We ran AM05 on monoclinic BaSrTiTe2Se2 [P2_1] (remark: doubtful: it includes the strain energy of another functional's geometry) and found that its mixing energy relative to BaSrTiSe4 and BaSrTiTe4 in the P21/m structure is 5.818 meV per atom.